Simulation summary

Formula  Functional  Remark  Standard deviation among sites of the thermodynamic charge transition level (+2/0) [eV]  Standard deviation over sites of the transition level ε(+2/0), including any exothermic hop at each charge [eV]
2H-filled V_O in a-InGaZnO4 (cooled at 270 K/ps)  DD-PBE0  a learned potential made the glass; not checked against measurements  0.13  0.12